{"compound": "DyRhGe", "space_group": "Pnma", "method": "r2SCAN", "C44 [GPa]": 77.2, "C55 [GPa]": 56.6, "C66 [GPa]": 67.6}
{"compound": "In2AlF5", "space_group": "C2/c", "method": "r2SCAN+rVV10", "C11 [GPa]": 27.8, "C12 [GPa]": 18.5, "C13 [GPa]": 16.3, "C22 [GPa]": 43.1, "C23 [GPa]": 9.3, "C33 [GPa]": 95.7}
{"compound": "Ca3Zn7Ga4", "space_group": "C2/m, no. 12", "method": "r2SCAN", "C44 [GPa]": 51.4, "C55 [GPa]": 32.7, "C66 [GPa]": 45.7, "C15 [GPa]": 1.7, "C25 [GPa]": -11.5, "C35 [GPa]": 10.9}
{"compound": "Gd3AlO6", "space_group": "Cmc21, no. 36", "method": "r2SCAN", "C44 [GPa]": 61.5, "C55 [GPa]": 54.1, "C66 [GPa]": 49.7}
{"compound": "Y2PtCu4Ga3", "space_group": "P-4m2, no. 115", "method": "r2SCAN", "C11 [GPa]": 134, "C12 [GPa]": 91.7, "C13 [GPa]": 107, "C33 [GPa]": 155, "C44 [GPa]": 34.6, "C66 [GPa]": 38.3}
{"compound": "Ta2Al", "space_group": "I41/amd", "method": "r2SCAN", "C11 [GPa]": 211, "C12 [GPa]": 192, "C13 [GPa]": 132, "C33 [GPa]": 283, "C44 [GPa]": 105, "C66 [GPa]": 162}
{"compound": "CsAg3S2", "space_group": "C2/m, no. 12", "method": "r2SCAN", "C11 [GPa]": 68.4, "C12 [GPa]": 24.8, "C13 [GPa]": 23.1, "C22 [GPa]": 62.7, "C23 [GPa]": 24.5, "C33 [GPa]": 50.4}
{"compound": "C8H6N6O5", "space_group": "P-1, no. 2", "method": "r2SCAN+rVV10", "C11 [GPa]": 20.9, "C12 [GPa]": 6.8, "C13 [GPa]": 12.2, "C22 [GPa]": 36.2, "C23 [GPa]": 11.7, "C33 [GPa]": 15.7}
{"compound": "ScCuZn2", "space_group": "Cmcm, no. 63", "method": "r2SCAN", "C44 [GPa]": 39.2, "C55 [GPa]": 76.9, "C66 [GPa]": 29.5}
{"compound": "Zr4CoNiAs2", "space_group": "Pm", "method": "r2SCAN", "C44 [GPa]": 104, "C55 [GPa]": 76.7, "C66 [GPa]": 94.8, "C15 [GPa]": -10.9, "C25 [GPa]": 6.0, "C35 [GPa]": -11.7}
{"compound": "Sc2ZrN3", "space_group": "Immm, no. 71", "method": "r2SCAN", "C11 [GPa]": 464, "C12 [GPa]": 110, "C13 [GPa]": 116, "C22 [GPa]": 479, "C23 [GPa]": 113, "C33 [GPa]": 458}
{"compound": "Pr6N3S4Br", "space_group": "Pnma", "method": "r2SCAN", "C11 [GPa]": 108, "C12 [GPa]": 58.8, "C13 [GPa]": 42.9, "C22 [GPa]": 140, "C23 [GPa]": 51.7, "C33 [GPa]": 139}
{"compound": "Ca2RhPtGe4", "space_group": "Amm2, no. 38", "method": "r2SCAN", "C44 [GPa]": 26.3, "C55 [GPa]": 27.0, "C66 [GPa]": 62.4}
{"compound": "NiCrSe4", "space_group": "C2/m, no. 12", "method": "r2SCAN+rVV10", "C44 [GPa]": 16.8, "C55 [GPa]": 11.9, "C66 [GPa]": 24.7, "C15 [GPa]": -5.5, "C25 [GPa]": -8.5, "C35 [GPa]": -17.9}
{"compound": "AgInTiS3", "space_group": "Cmcm, no. 63", "method": "r2SCAN", "C44 [GPa]": 19.2, "C55 [GPa]": 30.0, "C66 [GPa]": 22.4}
{"compound": "Mg8RuAu2", "space_group": "Immm", "method": "r2SCAN", "C11 [GPa]": 119, "C12 [GPa]": 45.1, "C13 [GPa]": 56.1, "C22 [GPa]": 101, "C23 [GPa]": 60.0, "C33 [GPa]": 78.8}
{"compound": "CaAuZn2", "space_group": "Cmcm, no. 63", "method": "r2SCAN", "C11 [GPa]": 113, "C12 [GPa]": 49.0, "C13 [GPa]": 67.6, "C22 [GPa]": 113, "C23 [GPa]": 50.5, "C33 [GPa]": 81.2}
{"compound": "dicalcium magnesium disilicate", "space_group": "P21/c, no. 14", "method": "r2SCAN", "C11 [GPa]": 101, "C12 [GPa]": 12.4, "C13 [GPa]": 66.7, "C22 [GPa]": 132, "C23 [GPa]": 49.0, "C33 [GPa]": 180}
{"compound": "Sr3Ir2Zn4", "space_group": "C2/m, no. 12", "method": "r2SCAN", "C11 [GPa]": 74.1, "C12 [GPa]": 36.7, "C13 [GPa]": 29.8, "C22 [GPa]": 81.8, "C23 [GPa]": 51.3, "C33 [GPa]": 73.7}
{"compound": "ordered Sn0.5Ge0.5S", "space_group": "P21/m, no. 11", "method": "r2SCAN+rVV10", "C44 [GPa]": 25.4, "C55 [GPa]": 21.1, "C66 [GPa]": 40.4, "C15 [GPa]": -1.5, "C25 [GPa]": 2.6, "C35 [GPa]": 1.2}
{"compound": "CoSnF6", "space_group": "R-3, no. 148", "method": "r2SCAN+U", "C15 [GPa]": -3.2}
{"compound": "ScAm6O12", "space_group": "R-3, no. 148", "method": "r2SCAN", "C11 [GPa]": 240, "C12 [GPa]": 121, "C13 [GPa]": 111, "C33 [GPa]": 265, "C44 [GPa]": 64.7, "C14 [GPa]": -2.8}
{"compound": "h-lutetium manganite", "space_group": "P63cm, no. 185", "method": "r2SCAN+U", "C11 [GPa]": 239, "C12 [GPa]": 125, "C13 [GPa]": 129, "C33 [GPa]": 357, "C44 [GPa]": 105}
{"compound": "CuMnS4", "space_group": "P21/c, no. 14", "method": "r2SCAN", "C11 [GPa]": 123, "C12 [GPa]": 52.1, "C13 [GPa]": 51.7, "C22 [GPa]": 121, "C23 [GPa]": 53.0, "C33 [GPa]": 117}
{"compound": "Ca4Ag3Au", "space_group": "Pmm2, no. 25", "method": "r2SCAN", "C44 [GPa]": 23.5, "C55 [GPa]": 16.2, "C66 [GPa]": 23.2}
{"compound": "Ca3Cu8Ag", "space_group": "R3m", "method": "r2SCAN", "C11 [GPa]": 118, "C12 [GPa]": 65.7, "C13 [GPa]": 62.4, "C33 [GPa]": 120, "C44 [GPa]": 23.1, "C14 [GPa]": 1.3}
{"compound": "Bi2Sn2S5", "space_group": "P-3m1, no. 164", "method": "r2SCAN+rVV10", "C11 [GPa]": 94.7, "C12 [GPa]": 28.0, "C13 [GPa]": 25.3, "C33 [GPa]": 47.0, "C44 [GPa]": 23.9, "C14 [GPa]": -11.7}
{"compound": "HfMo2Mn9", "space_group": "Cm, no. 8", "method": "r2SCAN", "C44 [GPa]": 80.4, "C55 [GPa]": 87.0, "C66 [GPa]": 77.5, "C15 [GPa]": -0.5, "C25 [GPa]": 3.3, "C35 [GPa]": -5.6}
{"compound": "CaY3Ag4", "space_group": "P4/mmm, no. 123", "method": "r2SCAN", "C11 [GPa]": 101, "C12 [GPa]": 40.3, "C13 [GPa]": 48.9, "C33 [GPa]": 90.9, "C44 [GPa]": 30.2, "C66 [GPa]": 22.8}
{"compound": "Pt4Ag", "space_group": "R-3m", "method": "r2SCAN", "C11 [GPa]": 358, "C12 [GPa]": 184, "C13 [GPa]": 170, "C33 [GPa]": 308, "C44 [GPa]": 28.8, "C14 [GPa]": -7.4}
{"compound": "Hf2(PO4)2(SO4)", "space_group": "Cc, no. 9", "method": "r2SCAN", "C44 [GPa]": 48.9, "C55 [GPa]": 49.7, "C66 [GPa]": 45.7, "C15 [GPa]": -1.9, "C25 [GPa]": -16.0, "C35 [GPa]": -11.2}
{"compound": "Ca2Au2Zn3", "space_group": "C2/m, no. 12", "method": "r2SCAN", "C11 [GPa]": 94.2, "C12 [GPa]": 55.7, "C13 [GPa]": 32.3, "C22 [GPa]": 109, "C23 [GPa]": 74.1, "C33 [GPa]": 91.9}